{"formula": "gaseous AlH(OMe)⁻", "case": "singlet, anion of: hydrido(methoxo)aluminium", "xc": "ωB97X-D3(BJ)", "zero-point energy [eV]": 1.253, "lowest harmonic wavenumber [cm-1]": 123, "highest harmonic wavenumber [cm-1]": 3006}
{"formula": "wurtzite AlN", "sg": "P63mc", "case": "B on Al's site next to C on N's site, charge -1, atom: C with 1 B at 1.63 Å and 3 Al at 1.94 to 1.95 Å, part of the defect", "xc": "PBEsol ΔSCF on r²SCAN geometries", "remark": "such values missed their lab check", "core-level C 1s binding-energy shift (relative to C on N's site at charge -1) [eV]": 0.46}
{"formula": "CuAl", "sg": "C2/m", "case": "migration of a lattice Cu atom into a neighboring V_Cu site, Cu(2a) → Cu(4i) jump, d = 2.54 Å, fractional displacement (0.26, 0, 0.24), 4i site with nearest neighbor Al at 2.38 Å, β = 125°", "xc": "DFT (r2SCAN)", "remark": "not checked against measurements", "energy barrier [eV]": 1.66, "energy barrier of the reverse jump [eV]": 1.51}
{"formula": "lanthanum-doped R3m InGaZnO4 with a dopant concentration of 3.1×10²¹ cm⁻³ (25% of the zinc sites)", "case": "Ga/Zn layer-ordered crystal, periodic neutral dopants, pristine r2SCAN cell, no SOC", "xc": "DFT (r2SCAN)", "remark": "not checked against measurements", "number of free electrons per dopant": 1}
{"formula": "deprotonation of aqueous [Ti(OH)4(H2O)2] to give [TiO(OH)3]⁻, 2 H2O and H⁺", "xc": "LC-ωPBE-D3(BJ)/SMD//B3LYP-D4 with no outer waters and a literature proton hydration energy", "remark": "the same calculation in ωB97M-V/SMD missed its lab check; the method's mean absolute error on like measurements is 4.1 log units", "pKa at 25 °C": 2.2}
{"formula": "L12 Pt3Ag", "sg": "Pm-3m", "xc": "r²SCAN + SOC", "remark": "not checked against measurements", "electron-phonon coupling constant λ": 0.427, "transport electron-phonon coupling constant λ_tr": 0.406, "logarithmic average phonon energy ω_log [meV]": 11.0}
{"formula": "α-PbO2-type (TiO2)_8 cell with In occupying 4 and Sb occupying 4 of the Ti positions", "case": "most stable arrangement identified, cell fully relaxed at 0 GPa", "xc": "HSE06 on r²SCAN+rVV10 geometries", "remark": "the same calculation in r2SCAN+rVV10 missed its lab check; these methods wrongly put other TiO2 phases below rutile; the α-PbO2-type cell's phonons weren't tested", "energy relative to the rutile phase [meV per formula unit]": -8.2}
{"formula": "RuAl", "sg": "Pm-3m", "case": "stretched along [111] with all other stress components relaxed to a constant 8 GPa hydrostatic pressure, stress and strain in excess of their hydrostatic values", "xc": "DFT (r2SCAN)", "remark": "run without spin, though a magnetic state lies lower at the highest stress", "distance between the Ru-Al neighbours that the load stretches most (at 0% tensile strain) [Å]": 2.553, "distance between the Ru-Al neighbours that the load stretches most (at 1% tensile strain) [Å]": 2.578, "distance between the Ru-Al neighbours that the load stretches most (at 2.5% tensile strain) [Å]": 2.617, "distance between the Ru-Al neighbours that the load stretches most (at 5% tensile strain) [Å]": 2.680, "distance between the Ru-Al neighbours that the load stretches most (at 7.5% tensile strain) [Å]": 2.744, "distance between the Ru-Al neighbours that the load stretches most (at 10% tensile strain) [Å]": 2.808}
{"formula": "otherwise H-saturated Si(110) surface", "case": "band of the Si-H stretch of SiH3 bonded to Si (2 modes per cell) at the reacting site after the step Si2H6(g) → Si2H5* + H* (at two bonded surface atoms (bare Ge and bare Ge)), in-plane cell area of 1.3 nm²", "xc": "r²SCAN+rVV10", "remark": "not checked against measurements; this method's intensities are noisy on Si and Ge, and weak ones by twofold or more; the product may have lower forms", "infrared intensity (per cell, field normal to the surface) [km/mol]": 70}
{"formula": "LaAu2Si2", "sg": "I4/mmm", "case": "crystal structure from r2SCAN", "xc": "LAK", "ballistic conductance per area (across the (001) plane) [×10¹⁵ S/m²]": 0.426, "ballistic conductance per area (across the (100) plane) [×10¹⁵ S/m²]": 0.423, "ballistic conductance per area (across the (110) plane) [×10¹⁵ S/m²]": 0.414, "ballistic conductance per area (across the (101) plane) [×10¹⁵ S/m²]": 0.428, "ballistic conductance per area (across the (111) plane) [×10¹⁵ S/m²]": 0.420}
{"formula": "monoclinic Ga2O3", "case": "Ga monovacancy, charge -2, spin 1/2, on the Ga site with 4 O at a mean 1.84 Å, about Cs symmetry, nucleus: Ga with 4 O at 1.82 to 1.87 Å, 3.26 Å from the atom with the most spin, mean of 2 alike", "xc": "DD-PBE0 on HSE06 geometries", "remark": "the state is in doubt; the isotropic part lacks core polarization", "isotropic ⁶⁹Ga hyperfine coupling a [MHz]": -3.06, "axial ⁶⁹Ga hyperfine coupling b (A∥ = a + 2b) [MHz]": 0.42}
{"formula": "short-circuited metal-ferroelectric-metal capacitor of P4mm PbTiO3(001) with SrO-terminated SrVO3(001) as the metal", "case": "17 cation planes thick, ending in TiO2, cubic perovskite SrVO3 strained to fit the film, abrupt single-domain model, planes counted from the interface that the polarization points away from", "xc": "r²SCAN+rVV10", "remark": "not checked against measurements", "mean cation Bader charge in cation plane 7 [e]": 2.31, "mean cation Bader charge in cation plane 8 [e]": 1.43, "mean cation Bader charge in cation plane 9 [e]": 2.31, "mean cation Bader charge in cation plane 10 [e]": 1.43, "mean cation Bader charge in cation plane 11 [e]": 2.31, "mean cation Bader charge in cation plane 12 [e]": 1.43}
{"formula": "CH3 adsorbed at the bare (100) facet of TiN", "case": "non-dissociative adsorption, θ = 0.86 nm⁻²", "xc": "RPBE", "remark": "the same calculation in r2SCAN+rVV10 missed its lab check", "adsorption energy (negative if bound) [eV]": -1.46}
{"formula": "low quartz (SiO2)", "case": "Pd_i diffusion, path: the lowest for long-range travel along one line, charge +1", "xc": "hybrid DFT (HSE06)", "remark": "not checked against measurements", "migration barrier [eV]": 0.30}
{"formula": "HfO2 (polar orthorhombic Pca2₁) doped with Al on 6.25% of the cation sublattice and charge-balanced by vacancies on 1.56% of O sites", "case": "zero pressure, single Hf30Al2O63 SQS realization, uniform (no nucleation or domain walls) switching via Pbcm with through-plane O displacement past the cations", "xc": "r²SCAN+rVV10", "remark": "this method missed its lab check; real films switch at far lower fields", "intrinsic coercive field from the path's steepest slope (forward) [MV/cm]": 19.2, "intrinsic coercive field from the path's steepest slope (backward) [MV/cm]": 15.9}
{"formula": "P in place of Al at the Σ = 9 (221) symmetric tilt grain boundary (tilt axis [1-10]) in CsCl-type NiAl", "case": "one solute per 0.74 nm² of boundary area", "xc": "DFT (PBEsol)", "remark": "not checked against measurements", "segregation energy from a substitutional site in bulk NiAl (negative if bound) (most stable site) [eV]": -0.91}
{"formula": "gas-phase dissociative electron attachment e⁻ + Nb(OEt) → Nb⁻ + OEt", "xc": "PBE0-D3(BJ)//ωB97X-D3(BJ)", "remark": "not checked against measurements; an atom's spin-orbit lowering may be too small; a structure keeps a stray imaginary mode", "thermochemical threshold energy at 0 K [eV]": 3.52}
{"formula": "pristine Mo(110)", "case": "reaction [C6H17N2Si]* + Mo(PhEt)2 → [C6H17N2Si]Mo(PhEt)* + PhEt (Mo(PhEt)2 = bis(ethylbenzene)molybdenum) at a full inhibitor layer of bis(dimethylamino)dimethylsilane (bound by SiMe2(NMe2)2 → SiC6H17N2* + ½ H2; 2.0 per nm²), A = 1.54 nm² per cell", "xc": "rev-vdW-DF2//r²SCAN+rVV10", "remark": "not checked against measurements; an unconfirmed saddle", "activation barrier (from the adsorbed state) [eV]": 2.56}
{"formula": "a 5-layer stack of BN in Ab Ba Ac Ba Ab stacking", "case": "sites lettered from the bottom, anions in capitals", "xc": "rev-vdW-DF2", "remark": "not checked against measurements", "spacing between the facing atomic planes of layers 1 and 2 (from the bottom) [Å]": 3.285, "spacing between the facing atomic planes of layers 2 and 3 (from the bottom) [Å]": 3.258, "spacing between the facing atomic planes of layers 3 and 4 (from the bottom) [Å]": 3.258, "spacing between the facing atomic planes of layers 4 and 5 (from the bottom) [Å]": 3.285}
{"formula": "free-standing (101) slab of tetragonal (P42/nmc) HfO2 with 6 cation layers", "case": "indexed on a 3.6 × 3.6 × 5.2 Å cell, bare, doped with 1 La for Hf and 1 interstitial H per 45 Å² cell, dopants in the middle layers", "xc": "r²SCAN+rVV10", "remark": "not checked against measurements; the doped film is only metastable; the k-mesh can miss a band edge", "ionisation energy (face with the higher vacuum level) [eV]": 7.14, "ionisation energy (face with the lower vacuum level) [eV]": 6.93, "electron affinity (face with the higher vacuum level) [eV]": 2.65, "electron affinity (face with the lower vacuum level) [eV]": 2.43, "calculated band gap (counting any surface states) [eV]": 4.49}
{"formula": "the gas-phase reaction InH2(NiPr2) → InH2 + NiPr2", "xc": "ωB97M-V//PBE0-D3(BJ)", "remark": "not checked against measurements", "bond dissociation enthalpy at 298 K [kJ/mol]": 263.0, "Gibbs energy of reaction at 298 K and 1 bar [kJ/mol]": 210, "Gibbs energy of reaction at 500 K and 1 bar [kJ/mol]": 174, "Gibbs energy of reaction at 700 K and 1 bar [kJ/mol]": 139}
{"formula": "wurtzite GaN", "sg": "P63mc", "case": "Li-for-Ga substitution, ground-state configuration in each charge state", "xc": "hybrid DFT (HSE06)", "remark": "not checked against measurements", "transition level above the valence band top at a hydrostatic volume change of -1.5% (0/-1) [eV]": 0.614, "transition level above the valence band top at a hydrostatic volume change of +1.5% (0/-1) [eV]": 0.651, "transition level above the valence band top at -2% biaxial strain in the (001) plane (0/-1) [eV]": 0.582, "transition level above the valence band top at +2% biaxial strain in the (001) plane (0/-1) [eV]": 0.571, "transition level above the valence band top at -1% strain under uniaxial stress along [100] in the most favourable orientation (0/-1) [eV]": 0.600, "transition level above the valence band top at +1% strain under uniaxial stress along [100] in the most favourable orientation (0/-1) [eV]": 0.630}
{"formula": "the gas-phase dissociative electron attachment e⁻ + CH3Cl → CH3 + Cl⁻", "xc": "PBE0-D3(BJ)//ωB97X-D3(BJ)", "remark": "not checked against measurements", "thermochemical threshold energy at 0 K [eV]": 0.02}
{"formula": "underdense amorphous InGaZnO4 of density 4.75 g/cm³", "case": "O atom (bonded to 2 In and 1 Zn; 3.81 Å from the defect) at an O vacancy holding two H (charge +2; as one H on metal and a hydroxyl; the missing O was bonded to 2 In, 1 Ga and 1 Zn; nearest metals Ga at 1.9 Å, In at 2.2 Å, In at 2.6 Å, Zn at 2.6 Å and Zn at 3.5 Å)", "xc": "DFT (r2SCAN)", "remark": "such values missed their lab check; a learned potential made the glass", "quadrupole coupling C_Q of ¹⁷O [MHz]": 5.11, "field-gradient asymmetry η": 0.66}
{"formula": "F_O at the 180° domain wall on (100) in polar orthorhombic HfO2 (space group Pca2_1)", "case": "with the tetragonal pattern reversed and the polar layers in register, charge +1, defect at (0.25, 0.75, 0.25) of the non-polar parent's cell, 3-fold O site, one defect per 51 Å² of wall", "xc": "HSE06 on r²SCAN+rVV10 geometries", "remark": "not checked against measurements; uncorrected for its images' field, which can attract the wall", "size of its energy difference between the two domains [eV]": 0.003}
{"formula": "Cu2O(100) model of the Cu native oxide, with 5.6 bridging OH sites per nm²", "case": "reaction H2 → H* + H*, 1.43 nm² supercell, gas pressure 10 Pa", "xc": "transition-state theory on optB88-vdW//r²SCAN+rVV10", "remark": "r2SCAN+rVV10 missed its lab check on barriers; a higher saddle may lie on the way; a lower path may exist; with estimated vibrations", "log10 of the rate constant of the reaction from the adsorbed state in s⁻¹ (250 °C)": -4.3}
{"formula": "gas-phase reaction SiH3(NEt2) + H2O → SiH2(NEt2)(OH) + H2", "xc": "CCSD(T)//PBE0-D3(BJ)", "reaction enthalpy at 298 K [kJ/mol]": -98.8}
{"formula": "interstitial oxygen in amorphous indium gallium zinc oxide (In:Ga:Zn = 2:1:3)", "case": "at a site where it rests at charge 0 as a peroxide ion, with O bonded to In at 2.16 Å, In at 2.25 Å, In at 2.29 Å, and O bonded to Zn at 2.07 Å, Zn at 2.10 Å, Fermi level at the conduction band minimum, against ½O2", "xc": "HSE06 (relaxed in HSE06)", "remark": "a learned potential made the glass; not checked against measurements, and a related check on crystals missed; one site in one model; includes a lasting rearrangement of the glass", "formation energy (charge -2) [eV]": -0.60}
{"formula": "amorphous oxide of In and Ga in the atomic ratio 1:1", "case": "O atom (bonded to 3 In and 1 Ga; 3.60 Å from the defect) at an O vacancy (charge 0; the missing O was bonded to 3 In; nearest metals In at 1.7 Å, In at 1.9 Å, In at 2.6 Å, Ga at 3.4 Å and Ga at 3.5 Å)", "xc": "LAK on r²SCAN geometries", "remark": "such values missed their lab check; a learned potential made the glass", "quadrupole coupling C_Q of ¹⁷O [MHz]": 1.76}
{"formula": "SiH3Cl adsorbed on amorphous HfO2 with 6.7 OH per nm²", "case": "coverage 0.84 per nm², reacted: split into SiH3 (on O) and Cl (on Hf), 1 Si-Cl bond opened", "xc": "ωB97M-V//r²SCAN+rVV10", "remark": "not checked against measurements; one small patch, and a learned potential made the glass; other products may be lower", "reactive adsorption energy from the gas (negative if exothermic) [eV]": -1.57}
{"formula": "CCHCHCCC/Ru(10-11)", "xc": "rev-vdW-DF2", "shortest bond from adsorbate C to surface Ru [Å]": 2.06, "longest C-C bond length within the adsorbate [Å]": 1.45, "C-H bond length within the adsorbate [Å]": 1.09}
{"formula": "the gas-phase dissociative electron attachment e⁻ + Me2O → OCH3 + CH3⁻", "case": "parent molecule: dimethyl ether", "xc": "B2GP-PLYP-D3(BJ)//ωB97X-D3(BJ)", "remark": "not checked against measurements", "thermochemical threshold energy at 0 K [eV]": 3.49}